Computed values

amorphous InGaZnO4 generated with a cooling rate of 270 K/ps, In atom (with a share of the trapped electrons; neighbours O at 2.11, 2.19, 2.23 and 2.33 Å; nearest metal Ga at 2.85 Å; 2.25 Å from the defect) at an O vacancy (charge 0; the missing O was bonded to 2 In, 1 Ga and 1 Zn; nearest metals Ga at 1.5 Å, Zn at 2.2 Å, In at 2.3 Å, In at 2.8 Å and Ga at 3.3 Å); HSE06 on r2SCAN geometries (remark: such values missed their lab check, which had only other elements; a learned potential made the glass); indium-115 quadrupolar coupling C_Q -192 MHz; EFG asymmetry parameter η 0.41